Computed values

Calculations on gaseous SrH (name: strontium monohydride) with ωB97M-V//ωB97X-D3(BJ) yield a strontium 5s content of the orbital containing the added electron in the relaxed negative ion of 70 %, a hydrogen 1s content of the orbital containing the added electron in the relaxed negative ion of 13 %, a fraction of the excess-electron orbital not spanned by the occupied free-atom shells at the anion equilibrium geometry of 18 % and a root-mean-square radius of the excess electron's orbital at the optimized anion geometry of 3.1 Å.